First-principles data

Formula; Symmetry; Case; Theory; Remark; Result
VSn2; -; (0001)-cut slab, with a thickness of about 7 Å; TASK; doubtful; work function φ 4.0 eV
inverse spinel dicobalt titanate; Imma; -; r²SCAN; not the ground state; "calculated width of the largest electronic gap close to E_F 0.577 eV; calculated energy gap between occupied and unoccupied states 0.577 eV"